DFT results

formula  space group  theory  result
tetragonal SrScMgPt2  I-4m2  r²SCAN  Fermi-level DOS including spin-orbit effects 0.43 per eV per atom
PdPt2In4  R-3m  r²SCAN  Fermi-level DOS including spin-orbit effects 0.46 per eV per atom
tetragonal HfCo2Au  P4/mmm  r²SCAN  Fermi-level DOS including spin-orbit effects 0.28 per eV per atom
Cu3Pt3S8  R-3m  r²SCAN  Fermi-level DOS including spin-orbit effects 0.21 per eV per atom; spin-orbit-corrected cohesive energy E_coh 4.01 eV atom⁻¹